DFT results

RPBE//rev-vdW-DF2 gives the reaction Ru(PhEt)(chd)* + O* → Ru(chd)* + cyclo[C(CH2CH3)(O)CHCHCHCHCH]* on Ru(0001) (PhEt: ethylbenzene, chd: 1,3-cyclohexadiene) (remark: this method puts whole depositions too far uphill) a reaction energy (each species adsorbed separately) of -0.88 eV.